Computed values

| Crystal | Symmetry | Case | Method | Surface energy [J m-2] |
|---|---|---|---|---|
| YScN2 | I41/amd | (110) surface, 13.3 Å film | PBEsol | 2.30 |